Crystal, Space group, System, Method, Remark, Isotropic hyperfine interaction with the ²⁹Si nucleus [MHz], Silicon-29 dipolar hyperfine coupling constant (A∥ − A_iso)/2 [MHz]
diamond cubic Si, Fd-3m, "Sn on Si's site next to a vacancy of Si, charge +1, spin 1/2, about C2h symmetry, nucleus: Si with 4 Si at 2.35 to 2.36 Å, 3.89 Å from the atom with the most spin, mean of 4 alike", PBEsol on HSE06 geometries, sensitive to the k-mesh; the isotropic part lacks core polarization, -5.82, -2.67
α-quartz silica, "P3221, #154", "B incorporated on the Si sublattice (B_Si), charge +1, spin 1, about C2 symmetry, nucleus: Si with 4 O at 1.60 to 1.63 Å, 3.87 Å from the atom with the most spin, mean of 2 alike", DFT-HSE06, "a lower, rearranged state exists; HSE06, which gave the structure, may spread the hole too far; the isotropic part lacks core polarization", 1.16, -0.14
4H-silicon carbide, -, "O–P defect pair (O_i–P_Si), 4H polytype, charge 0, spin 1/2, on the hexagonal site of Si, about Cs symmetry, nucleus: Si with 4 C at 1.88 to 1.90 Å, 2.71 Å from the atom with the most spin, mean of 2 alike", PBEsol on HSE06 geometries, this charge is never the stable one; the isotropic part lacks core polarization, -32.9, -0.94
β-silicon nitride, -, "Fe incorporated on the Si sublattice (Fe_Si), charge -2, spin 2, about Cs symmetry, nucleus: Si with 4 N at 1.65 to 1.75 Å, 2.99 Å from the atom with the most spin", r2SCAN on HSE06 geometries, the isotropic part lacks core polarization, -0.70, -0.56
disilicon dinitride oxide, "Cmc21, #36", "Ti incorporated on the Si sublattice (Ti_Si), charge -1, spin 1/2, about C1 symmetry, nucleus: Si with 1 O at 1.63 Å and 3 N at 1.67 to 1.74 Å, 3.02 Å from the atom with the most spin", DD-PBE0 on HSE06 geometries, the isotropic part lacks core polarization, -12.7, -1.17
zinc-blende GeSi, -, "H–vacancy defect pair (H_i–v_Si), an ordered alloy, charge -1, spin 1, about C3v symmetry, nucleus: Si with 4 Ge at 2.40 Å, 2.4 Å from the atom with the most spin, mean of 3 alike", PBEsol on HSE06 geometries, the isotropic part lacks core polarization, -2.65, -0.91
hafnium silicate, "I41/amd, #141", "Ge incorporated on the Hf sublattice (Ge_Hf), charge -1, spin 1/2, about C2v symmetry, nucleus: Si with 4 O at 1.62 to 1.63 Å, 3.5 Å from the atom with the most spin, mean of 2 alike", DFT-HSE06, this charge is never the stable one; the isotropic part lacks core polarization, -19.9, -1.95